Simulation summary

Calculations on TiCoRuSn (F-43m) with r2SCAN yield an average atomic basin volume of titanium from Bader analysis of 9.7 Å³, an average atomic basin volume of cobalt from Bader analysis of 13.6 Å³, an average atomic basin volume of ruthenium from Bader analysis of 19.2 Å³ and an average atomic basin volume of tin from Bader analysis of 16.7 Å³.